Task: estimate the PBEsol on r2SCAN+rVV10 geometries result for a rutile TiO2 supercell (8 formula units) containing 1 oxygen vacancy and 2 Ga substituting for Ti (lowest arrangement found, stress-free, space group P1, the ideal rutile cell's axes a ≤ b) (remark: not checked against measurements).
Answer: mean Born effective charge of O along a -2.75 e, mean Born effective charge of O along b -2.75 e and mean Born effective charge of O along c -3.19 e

Task: estimate the PBEsol on r2SCAN+rVV10 geometries result for perovskite SrTiO3 with 1 Bi for Sr and 1 Li for Sr in 8 formula units (lowest arrangement found, stress-free, space group P4mm, pseudocubic axes a ≤ b ≤ c) (remark: not checked against measurements).
Answer: mean Born effective charge of O along a -3.11 e, mean Born effective charge of O along b -3.11 e and mean Born effective charge of O along c -2.76 e

Q: What does PBEsol on r2SCAN+rVV10 geometries give for rutile TiO2 with 2 La for Ti and 1 O vacancy in 16 formula units (lowest arrangement found, stress-free, space group P1, the ideal rutile cell's axes a ≤ b) (remark: not checked against measurements; the rutile cell is partly reconstructed; the rutile cell can't hold a distortion that may lower it)?
A: The mean Born effective charge of O along a is -2.73 e, the mean Born effective charge of O along b is -2.76 e and the mean Born effective charge of O along c is -3.20 e.

Task: estimate the PBEsol on r2SCAN+rVV10 geometries result for perovskite-type SrTiO3 ((110) film at +3% biaxial strain, space group Cc, pseudocubic axes a ≤ b) (remark: not checked against measurements).
Answer: mean Born effective charge of O along a -3.05 e, mean Born effective charge of O along b -3.05 e and mean Born effective charge of O along c -2.84 e

Task: estimate the PBEsol on r2SCAN+rVV10 geometries result for Ruddlesden-Popper Sr3Ti2O7 ((001) film at -3% biaxial strain, space group Ccce, the ideal Ruddlesden-Popper cell's axes a ≤ b) (remark: not checked against measurements).
Answer: mean Born effective charge of O along a -3.14 e, mean Born effective charge of O along b -3.14 e and mean Born effective charge of O along c -2.71 e

Q: What does PBEsol on r2SCAN+rVV10 geometries give for La/Cl co-substituted anatase TiO2 with 2 La on the Ti sublattice and 2 Cl on the O sublattice per 8 f.u. (lowest arrangement found, stress-free, space group P-1, the ideal anatase cell's axes a ≤ b) (remark: not checked against measurements; the anatase cell is probably only metastable; the anatase cell is partly reconstructed)?
A: The mean Born effective charge of O along a is -2.69 e, the mean Born effective charge of O along b is -2.32 e, the mean Born effective charge of O along c is -2.48 e, the mean Born effective charge of Cl along a is -1.06 e, the mean Born effective charge of Cl along b is -1.73 e and the mean Born effective charge of Cl along c is -1.21 e.

Task: estimate the PBEsol on r2SCAN+rVV10 geometries result for (La, Al) co-substituted perovskite SrTiO3 (1 La on Sr sites and 1 Al on Ti sites per 4 formula units) (lowest arrangement found, (110) film at +2% biaxial strain, space group P1, pseudocubic axes a ≤ b) (remark: not checked against measurements; for one orientation of the dopants).
Answer: mean Born effective charge of O along a -2.90 e, mean Born effective charge of O along b -2.94 e and mean Born effective charge of O along c -2.94 e

Q: What does PBEsol on r2SCAN+rVV10 geometries give for anatase TiO2 with 4 Al for Ti and 4 Sb for Ti in 8 formula units (lowest arrangement found, stress-free, space group P2/c, the ideal anatase cell's axes a ≤ b) (remark: not checked against measurements)?
A: The mean Born effective charge of O along a is -1.93 e, the mean Born effective charge of O along b is -1.93 e and the mean Born effective charge of O along c is -1.94 e.

Task: estimate the PBEsol on r2SCAN+rVV10 geometries result for Ruddlesden-Popper Sr3Ti2O7 ((001) film clamped to the lattice of SrMoO3, space group Fmm2, the ideal Ruddlesden-Popper cell's axes a ≤ b) (remark: not checked against measurements; functionals give different space groups).
Answer: mean Born effective charge of O along a -2.93 e, mean Born effective charge of O along b -2.93 e and mean Born effective charge of O along c -2.85 e

Q: What does PBEsol on r2SCAN+rVV10 geometries give for perovskite GdScO3 (stress-free, space group Pnma, pseudocubic axes a ≤ b ≤ c) (remark: not checked against measurements)?
A: The mean Born effective charge of O along a is -2.48 e, the mean Born effective charge of O along b is -2.71 e and the mean Born effective charge of O along c is -2.71 e.

Task: estimate the PBEsol on r2SCAN+rVV10 geometries result for perovskite-type CaZrO3 ((001) film at 0% biaxial strain, space group Pnma, pseudocubic axes a ≤ b) (remark: not checked against measurements).
Answer: mean Born effective charge of O along a -2.77 e, mean Born effective charge of O along b -2.69 e and mean Born effective charge of O along c -2.77 e

Q: What does PBEsol on r2SCAN+rVV10 geometries give for Ce-substituted anatase TiO2 (4 Ce on Ti sites per 8 formula units) (one quasi-random cell, stress-free, space group P21, the ideal anatase cell's axes a ≤ b) (remark: not checked against measurements; the anatase cell is probably only metastable; the anatase cell is partly reconstructed)?
A: The mean Born effective charge of O along a is -2.69 e, the mean Born effective charge of O along b is -2.70 e and the mean Born effective charge of O along c is -2.79 e.

Task: estimate the PBEsol on r2SCAN+rVV10 geometries result for an anatase TiO2 supercell of 8 formula units with 2 Ti replaced by Nd and 1 O vacancy (lowest arrangement found, stress-free, space group P1, the ideal anatase cell's axes a ≤ b) (remark: not checked against measurements; the anatase cell is probably only metastable; the anatase cell is partly reconstructed).
Answer: mean Born effective charge of O along a -2.77 e, mean Born effective charge of O along b -2.49 e and mean Born effective charge of O along c -2.51 e

Q: What does PBEsol on r2SCAN+rVV10 geometries give for anatase TiO2 with 1 La for Ti and 1 F for O in 8 formula units (lowest arrangement found, stress-free, space group Cm, the ideal anatase cell's axes a ≤ b) (remark: not checked against measurements; functionals give different space groups)?
A: The mean Born effective charge of O along a is -2.76 e, the mean Born effective charge of O along b is -3.23 e, the mean Born effective charge of O along c is -2.85 e, the mean Born effective charge of F along a is -3.54 e, the mean Born effective charge of F along b is -0.90 e and the mean Born effective charge of F along c is -0.89 e.

Q: What does PBEsol on r2SCAN+rVV10 geometries give for rutile TiO2 with 2 Sc for Ti and 1 O vacancy in 8 formula units (lowest arrangement found, stress-free, space group Imm2, the ideal rutile cell's axes a ≤ b) (remark: not checked against measurements)?
A: The mean Born effective charge of O along a is -2.70 e, the mean Born effective charge of O along b is -2.70 e and the mean Born effective charge of O along c is -3.12 e.

Q: What does PBEsol on r2SCAN+rVV10 geometries give for (La, Al) co-substituted perovskite CaTiO3 (3 La on Ca sites and 3 Al on Ti sites per 8 formula units) (one quasi-random cell, stress-free, space group P1, pseudocubic axes a ≤ b ≤ c) (remark: not checked against measurements)?
A: The mean Born effective charge of O along a is -2.79 e, the mean Born effective charge of O along b is -2.82 e and the mean Born effective charge of O along c is -2.74 e.

Q: What does PBEsol on r2SCAN+rVV10 geometries give for perovskite SrTiO3 ((111) film clamped to the lattice of SrVO3, space group P-1, pseudocubic axes a ≤ b ≤ c) (remark: not checked against measurements)?
A: The mean Born effective charge of O along a is -3.26 e, the mean Born effective charge of O along b is -3.27 e and the mean Born effective charge of O along c is -3.27 e.

Task: estimate the PBEsol on r2SCAN+rVV10 geometries result for a superlattice built from repeated rutile TiO2/GeO2 (001) bilayers (3 and 1 cation planes in turn, stress-free, space group Amm2, the ideal rutile cell's axes a ≤ b) (remark: not checked against measurements).
Answer: mean Born effective charge of O along a -2.78 e, mean Born effective charge of O along b -2.78 e and mean Born effective charge of O along c -3.33 e

Q: What does PBEsol on r2SCAN+rVV10 geometries give for the Ruddlesden–Popper (RP) compound Ca3Hf2O7 (stress-free, space group Cmc21, the ideal Ruddlesden-Popper cell's axes a ≤ b) (remark: not checked against measurements)?
A: The mean Born effective charge of O along a is -2.60 e, the mean Born effective charge of O along b is -2.60 e and the mean Born effective charge of O along c is -2.52 e.

Q: What does PBEsol on r2SCAN+rVV10 geometries give for a rutile TiO2 supercell (16 formula units) containing 1 oxygen vacancy and 2 Al substituting for Ti (lowest arrangement found, (101) film strained 50% of the way to the lattice of RuO2, space group P1, the ideal rutile cell's axes) (remark: not checked against measurements; the rutile cell can't hold a distortion that may lower it; for one orientation of the dopants)?
A: The mean Born effective charge of O along a is -2.78 e, the mean Born effective charge of O along b is -2.72 e and the mean Born effective charge of O along c is -3.44 e.

Task: estimate the PBEsol on r2SCAN+rVV10 geometries result for rutile TiO2 with 1 Al for Ti and 1 interstitial H in 8 formula units (lowest arrangement found, (110) film clamped to the lattice of SnO2, space group P1, the ideal rutile cell's axes a ≤ b) (remark: not checked against measurements).
Answer: mean Born effective charge of O along a -2.68 e, mean Born effective charge of O along b -2.59 e, mean Born effective charge of O along c -2.74 e, mean Born effective charge of H along a 0.73 e, mean Born effective charge of H along b 0.61 e and mean Born effective charge of H along c 0.46 e

Q: What does PBEsol on r2SCAN+rVV10 geometries give for rutile TiO2 with 2 Al for Ti and 1 O vacancy in 8 formula units (lowest arrangement found, (101) film strained 50% of the way to the lattice of SnO2, space group P1, the ideal rutile cell's axes) (remark: not checked against measurements)?
A: The mean Born effective charge of O along a is -2.42 e, the mean Born effective charge of O along b is -2.44 e and the mean Born effective charge of O along c is -3.01 e.

Q: What does PBEsol on r2SCAN+rVV10 geometries give for perovskite SrTiO3 with 1 Mg_Ti and 2 Nb_Ti substitutions in 4 formula units (lowest arrangement found, stress-free, space group P1, pseudocubic axes a ≤ b ≤ c) (remark: not checked against measurements)?
A: The mean Born effective charge of O along a is -2.78 e, the mean Born effective charge of O along b is -2.76 e and the mean Born effective charge of O along c is -2.77 e.

Task: estimate the PBEsol on r2SCAN+rVV10 geometries result for perovskite BaTiO3 ((110) film clamped to the lattice of SrRuO3, space group Amm2, pseudocubic axes a ≤ b) (remark: not checked against measurements).
Answer: mean Born effective charge of O along a -3.01 e, mean Born effective charge of O along b -3.01 e and mean Born effective charge of O along c -3.27 e

Q: What does PBEsol on r2SCAN+rVV10 geometries give for Ruddlesden-Popper Ca2HfO4 ((001) film at +2% biaxial strain, space group Pbca, the ideal Ruddlesden-Popper cell's axes a ≤ b) (remark: not checked against measurements)?
A: The mean Born effective charge of O along a is -2.53 e, the mean Born effective charge of O along b is -2.53 e and the mean Born effective charge of O along c is -2.45 e.

Task: estimate the PBEsol on r2SCAN+rVV10 geometries result for anatase TiO2 with 1 Si for Ti in 8 formula units ((101) film at -2% biaxial strain, space group Cm, the ideal anatase cell's axes) (remark: not checked against measurements).
Answer: mean Born effective charge of O along a -2.96 e, mean Born effective charge of O along b -3.09 e and mean Born effective charge of O along c -2.67 e

Q: What does PBEsol on r2SCAN+rVV10 geometries give for an anatase TiO2 supercell of 8 formula units with 2 Ti replaced by Al and 1 O vacancy (lowest arrangement found, (001) film at 0% biaxial strain, space group P-1, the ideal anatase cell's axes a ≤ b) (remark: not checked against measurements; the anatase cell is partly reconstructed)?
A: The mean Born effective charge of O along a is -2.50 e, the mean Born effective charge of O along b is -2.43 e and the mean Born effective charge of O along c is -2.46 e.

Q: What does PBEsol on r2SCAN+rVV10 geometries give for perovskite-type KTaO3 ((001) film at 0% biaxial strain, space group Pm-3m, pseudocubic axes a ≤ b) (remark: not checked against measurements)?
A: The mean Born effective charge of O along a is -3.30 e, the mean Born effective charge of O along b is -3.30 e and the mean Born effective charge of O along c is -3.30 e.

Task: estimate the PBEsol on r2SCAN+rVV10 geometries result for perovskite-type SrTiO3 ((110) film clamped to the lattice of SrNbO3, space group Cc, pseudocubic axes a ≤ b) (remark: not checked against measurements).
Answer: mean Born effective charge of O along a -3.04 e, mean Born effective charge of O along b -3.04 e and mean Born effective charge of O along c -2.82 e

Task: estimate the PBEsol on r2SCAN+rVV10 geometries result for a (001)-stacked superlattice of SrO and BaO, both in the sodium chloride structure (2 and 1 cation planes in turn, stress-free, space group I4/mmm, pseudocubic axes a ≤ b) (remark: not checked against measurements).
Answer: mean Born effective charge of O along a -2.56 e, mean Born effective charge of O along b -2.56 e and mean Born effective charge of O along c -2.54 e

Q: What does PBEsol on r2SCAN+rVV10 geometries give for perovskite-type BaTiO3 ((001) film at 0% biaxial strain, space group R3m, pseudocubic axes a ≤ b) (remark: not checked against measurements)?
A: The mean Born effective charge of O along a is -3.00 e, the mean Born effective charge of O along b is -3.00 e and the mean Born effective charge of O along c is -3.00 e.

Task: estimate the PBEsol on r2SCAN+rVV10 geometries result for perovskite-type BaZrO3 (stress-free, space group I4/mcm, pseudocubic axes a ≤ b ≤ c) (remark: not checked against measurements; its symmetry isn't settled).
Answer: mean Born effective charge of O along a -2.95 e, mean Born effective charge of O along b -2.95 e and mean Born effective charge of O along c -2.96 e